Computed values

Formula	Symmetry	Functional	Average Bader volume of Cs [Å3]	Average Bader volume of C [Å3]	Average Bader volume of As [Å3]	Average Bader volume of H [Å3]	Average Bader volume of Se [Å3]
CsC2AsH6Se2	C2/c, #15	r2SCAN	42.4	13.1	15.6	7.3	45.4